{"compound": "adatom of tantalum on the (211)-oriented surface of CuAl2-type Ta2Si terminated by silicon atoms", "system": "bulk-terminated surface", "method": "r2SCAN", "remark": "not checked against measurements; its lowest form is Ta on Si's site plus Si adatom; may include the magnetism of the slab's underside; another, rearranged cut of this plane is lower; this ideal face wouldn't be stable in equilibrium", "attempt frequency ν0 (Vineyard) across [-111] [THz]": 41, "magnitude of the imaginary phonon frequency at the diffusion saddle point, across [-111] [THz]": 2.4}
{"compound": "Os(0001)/Rh(111) interface (hcp/fcc)", "system": "bottom layer first, strain at most 0.9%, close-packed rows parallel", "method": "r2SCAN", "remark": "this method missed its lab check; an idealized interface; it has moments that may be an artifact", "work of adhesion between bottom Os and top Rh [J/m^2]": 5.45}